Calculated properties

compound	system	functional	remark	bond length N-Si [Å]	bond length N-C (to the adsorbate) [Å]
bare β-Si3N4(0001)	surface N atom (bonded to 2 Si, and to C of the adsorbate; 0.3 Å below the adsorbate-free surface's top heavy atom; one of 2 alike) beside intact adsorbed aniline, coverage 0.67 per nm²	r2SCAN+rVV10	the surface is metastable, as it has a lower form	1.70	1.49